PBE run on w-BN in P6_3mc, (10-10) slab, t_film = 8.8 Å finished: average distance from each atom to its closest neighbor = 1.503 Å, film thickness measured between the outermost atomic centers = 7.259 Å, minimum atomic pair distance r_min = 1.394 Å